DFT results

1. CuCl4 [C2/m]: vdW-DF-cx (remark: doubtful) ΔHf -0.57 eV/atom
2. orthorhombic CaGe2O5: r2SCAN meta-GGA (remark: doubtful) harmonic average of the effective mass of holes over crystal directions 3.664 mₑ
3. YC2 [C2/m]: r2SCAN meta-GGA density of electronic states g(E) within roughly 0.4 eV on either side of the Fermi level 0.112 states/eV per atom
4. CuGaOS [P21/c]: HLE16 theoretical minimum vertical band gap 1.167 eV
5. InAl3P2As2(010) surface [Cm], 10.0 Å film: HSE06 hybrid DFT theoretical minimum vertical band gap 1.919 eV
6. InAl5N3P3 [P3m1], Ge substitutional on P (next to 3 Al and 1 In), 1 in 12: r2SCAN+SOC (remark: doubtful) ΔE_sub 1.93 eV
7. hexagonal C40 titanium disilicide(11-20) surface, 6.2 Å film: HSE06 hybrid DFT density of electronic states g(E) within roughly 0.2 eV on either side of the Fermi level 0.447 states/eV per atom
8. Zr5Sn3 [P63/mcm], Cd substituting for Sn, 1 in 12: PET-MAD-S 1.6 (machine-learned potential) ΔE_sub 1.75 eV
9. La2Y3LuO9 [P3m1], neutral O vacancy (site 8 of 9), 45-atom cell: r2SCAN meta-GGA theoretical largest energy gap near the Fermi level 2.751 eV, theoretical HOMO-LUMO gap 1.376 eV
10. In4Al3P6As [R3m], neutral In vacancy (site 2 of 4), 42-atom cell: mBEEF (remark: doubtful: the moment doesn't fit the electron count, so bands are partly filled on this k-mesh) total magnetic moment per cell 1.786 μ_B, maximum atom-resolved spin moment 0.188 μ_B
11. CaAuInGa(010) surface [Cmc21], 15.8 Å film: DFT-LDA work function Φ 2.94 eV
12. YRu4P12 [Im-3]: r2SCAN meta-GGA density of electronic states g(E) within roughly 0.4 eV on either side of the Fermi level 0.176 states/eV per atom